Calculated properties

Q: What does LAK + Boltzmann transport with a constant mean free path give for YMg2Cu9 (P63/mmc) (r2SCAN structure) (remark: not checked against measurements)?
A: The transverse Lorentz-force magnetoresistance Δρ/ρ (mean over three axes, B × MFP = 100 T nm) is 11 %, the transverse Lorentz-force magnetoresistance Δρ/ρ (mean over three axes, B × MFP = 1000 T nm) is 180 %, the longitudinal orbital MR (three-axis average, field × mean free path = 100 T nm) is 5.1 % and the longitudinal orbital MR (three-axis average, field × mean free path = 1000 T nm) is 55 %.